amorphous InGaZnO4 of low density (5.53 g/cm³), 24 Ga atoms, defect-free, quenched sample 6 by LAK on r2SCAN geometries (remark: such values missed their lab check; a learned potential made the glass) => mean size of the quadrupole coupling C_Q of ⁷¹Ga (over all) 16.4 MHz, mean size of the quadrupole coupling C_Q of ⁷¹Ga (over the 21 bonded to 4 O) 16.6 MHz, mean size of the quadrupole coupling C_Q of ⁷¹Ga (over the 3 bonded to 5 O) 15.2 MHz
otherwise clean GaAs(001)-c(4×4)β, reaction C2H5* → H* + C2H4(g) (β-hydride elimination; the group's β H atom goes to a surface As atom that is bonded to its site) at the two atoms of one dimer (As-C2H5 and bare As), the dimer is the middle one of its block, 1.28 nm² cell by rev-vdW-DF2//r2SCAN+rVV10 (remark: not checked against measurements; a higher saddle may lie on the way; a lower path may exist; other bonds change too; the saddle covers only part of the step) => reverse barrier (from the adsorbed products) 0.37 eV
low quartz (SiO₂), boron-nitrogen pair (B_Si–N_O), charge 0, spin 1, about C1 symmetry, nucleus: O with 2 Si at 1.59 to 1.62 Å, 2.63 Å from the atom with the most spin by PBEsol on HSE06 geometries (remark: the ground state is unsure; HSE06, which gave the structure, may spread the hole too far) => isotropic ¹⁷O hyperfine coupling a -6.82 MHz, axial ¹⁷O hyperfine coupling b (A∥ = a + 2b) -2.93 MHz, quadrupole coupling eQVzz/h of ¹⁷O -4.85 MHz, net spin on the atom (in its Voronoi cell) 0.040 electrons
octafluorocyclobutane adsorbed on bare monoclinic HfO2(-111), coverage 0.76 per nm², intact by r2SCAN+rVV10 => shortest bond from adsorbate F to surface Hf 2.61 Å, largest change in C-F bond length on adsorption 0.023 Å
Hf(OEt)4 adsorbed on W(110), with half a layer of O in threefold hollows (2×1), coverage 0.59 per nm², intact by vdW-DF2 (remark: not checked against measurements; counts from the monomer, though the vapour can be largely dimers) => adsorption energy (negative if bound) -1.87 eV
gaseous Rh(C2H4)2, name: bis(ethylene)rhodium by ωB97M-V//ωB97X-D3(BJ) (remark: not checked against measurements) => vertical ionization energy 7.05 eV, anion vertical detachment energy 1.14 eV
amorphous In-Ga mixed oxide with a molar In-to-Ga ratio of 1:2, O atom (bonded to 3 Ga at 1.83 to 1.95 Å), defect-free, quenched sample 2 by HSE06 on r2SCAN geometries (remark: such values missed their lab check; a learned potential made the glass) => quadrupole coupling C_Q of ¹⁷O 6.23 MHz
4H-SiC (P63mc) with Ge on 2.08% of the C sites (1.0×10²¹ cm⁻³), periodic array of neutral dopants, site beside 4 Si (quasi-cubic), at the undoped r2SCAN lattice, site symmetry 3m, no spin-orbit coupling by r²SCAN (remark: not checked against measurements; another form is close in energy, and other methods may prefer it) => shift of the valence band edge on doping (aligned at the host's cores) 0.330 eV, spectral weight kept by the valence band edge 54 %, share of the valence band edge on Ge 18 %, shift of the conduction band edge on doping (aligned at the host's cores) 0.014 eV, spectral weight kept by the conduction band edge 98 %, share of the conduction band edge on Ge 1.3 %